At the r²SCAN+rVV10 level, monoclinic Cs₂(SH)I (space group P2₁/m) shows a quadrupole coupling size (S) of 31.3 MHz, a highest NQR line (S) of 15.6 MHz, a field gradient Vzz (I) of 3.00 ×10²¹ V/m², a field gradient's asymmetry (I) of 0.08, a quadrupole coupling size (I) of 49.9 MHz and a highest NQR line (I) of 14.9 MHz.